Computed values

BaPdZn2Si (I4mm) | r²SCAN | calculated E_gap 0.00 eV
CdHg3ZnSe5 (Imm2), at 2 GPa | B3PW91 | calculated E_gap 0.83 eV